Simulation summary

Q: What does LDA on r2SCAN+rVV10 geometries give for an unsupported (001) nanosheet comprising 6 cationic layers of t-HfO<sub>2</sub> (P42/nmc) (Miller indices referred to a 3.6 × 3.6 × 5.2 Å cell, 1 HCl adsorbed per 25 Å² surface cell on each side) (remark: not checked against measurements; the film left that phase as it relaxed, and what it became depends on the search; sensitive to the arrangement of H)?
A: The magnitude of the vacuum-level step across the film is 0.00 eV.